Computed values

Task: estimate the DFT-PBE result for a nanosheet of SnGe2S5Se (remark: doubtful: the cell and its end members may not have kept one structure).
Answer: mixing energy relative to isostructural Sn3S5Se and Ge3S5Se sheets 11.80 meV atom⁻¹